Calculated properties

Crystal & Symmetry & System & Method & Remark & ΔE$_f$ (q = +1, E$_F$ = E$_{VBM}$) at a hydrostatic volume change ΔV/V$_0$ = -1.5% [meV] & ΔE$_f$ (q = +1, E$_F$ = E$_{VBM}$) at a hydrostatic volume change ΔV/V$_0$ = +1.5% [meV] & Change in defect formation energy at -2% biaxial strain in the (001) plane for charge state +1, with the Fermi level at the VBM [meV] & Change in defect formation energy at +2% biaxial strain in the (001) plane for charge state +1, with the Fermi level at the VBM [meV] & ΔE$_f$ (q = +1, E$_F$ = E$_{VBM}$) at -1% strain under uniaxial stress along [100] [meV] & ΔE$_f$ (q = +1, E$_F$ = E$_{VBM}$) at +1% strain under uniaxial stress along [100] [meV] \\
\hline
polar orthorhombic HfO$_2$ & Pca2$_1$, No. 29 & Ti–H defect pair (Ti$_{\mathrm{Hf}}$–H$_{\mathrm{i}}$), global-minimum configuration found for each charge state & HSE06 & not checked against measurements & -72 & 53 & -184 & 90 & -1 & -7 \\